Computed values

Task: estimate the DD-PBE0 result for interstitial H in amorphous Ga-Zn oxide (Ga:Zn = 2:1) (168-atom sample no. 7) (remark: a learned potential made the glass; not checked against measurements).
Answer: transition level below conduction band (+1/-1, between each charge's most stable site, counting only the hydride at -1) 0.30 eV and transition level below conduction band (+1/-1, between each charge's most stable site) 0.33 eV

Q: What does r2SCAN with half a core hole give for an O atom (of a hydroxyl; neighbours In at 2.19 Å (which has 5 O), In at 2.25 Å (5 O), In at 2.54 Å (6 O); H at 0.978 Å; 0.98 Å from the defect) at interstitial H (charge +1; as a hydroxyl; nearest metals In at 2.6 Å, In at 2.6 Å, In at 2.6 Å, In at 3.1 Å and In at 3.5 Å) in amorphous In2O3 (broadened by 1 eV, energy scale aligned to the experimental peak of ZnO) (remark: not checked against measurements; a learned potential made the glass)?
A: The peak cross-section of the O K-edge absorption (1st of 3 peaks) is 1.28 Mb, the peak cross-section of the O K-edge absorption (2nd of 3 peaks) is 0.95 Mb and the peak cross-section of the O K-edge absorption (3rd of 3 peaks) is 0.94 Mb.